First-principles data

tetragonal Mn₂Co₃Ni₅ [P4/mmm, tetragonal] by MACE-MPA-0 (machine-learned potential) -> elastic modulus C44 135.3 GPa, ν_H 0.241, polycrystalline longitudinal sound velocity 5.803 km/s, polycrystalline shear wave velocity 3.391 km/s, elastic Debye temperature θ_D 499.7 K
trigonal CsK₂Cl₃ [P3̄m1, trigonal] by PET-MAD-S 1.6+D3(BJ) (machine-learned potential) -> elastic modulus C44 15.86 GPa, ν_H 0.276, polycrystalline longitudinal sound velocity 3.466 km/s, polycrystalline shear wave velocity 1.929 km/s, elastic Debye temperature θ_D 197.9 K
tetragonal CaRhFeGe₂ [I4̄m2, tetragonal] by PET-OMat-S (machine-learned potential) -> elastic modulus C44 51.34 GPa, ν_H 0.285, polycrystalline longitudinal sound velocity 5.166 km/s, polycrystalline shear wave velocity 2.831 km/s, elastic Debye temperature θ_D 362.0 K
tetragonal Pr₂ZrO₂ [I4/mmm, tetragonal] by MACE-MPA-0 (machine-learned potential) -> elastic modulus C44 16.34 GPa, ν_H 0.378, polycrystalline longitudinal sound velocity 3.852 km/s, polycrystalline shear wave velocity 1.704 km/s, elastic Debye temperature θ_D 201.2 K
LiAgSi2 [P-6m2] by optPBE-vdW -> elastic modulus C44 -4.17 GPa
Mg2PtAl [P63/mmc] by EAM (force field) -> elastic modulus C44 21.93 GPa, ν_H 0.381, polycrystalline longitudinal sound velocity 3.540 km/s, polycrystalline shear wave velocity 1.552 km/s, elastic Debye temperature θ_D 191.9 K
tetragonal Sb₂AlP₂As [I4/mmm, tetragonal] by BEEF-vdW -> elastic modulus C44 27.57 GPa, ν_H 0.231, polycrystalline longitudinal sound velocity 5.072 km/s, polycrystalline shear wave velocity 3.001 km/s, elastic Debye temperature θ_D 356.9 K
tetragonal Hf₂OsPdP₂ [P4̄m2, tetragonal] by PET-OMat-S (machine-learned potential) -> elastic modulus C44 61.77 GPa, ν_H 0.354, polycrystalline longitudinal sound velocity 4.553 km/s, polycrystalline shear wave velocity 2.164 km/s, elastic Debye temperature θ_D 275.8 K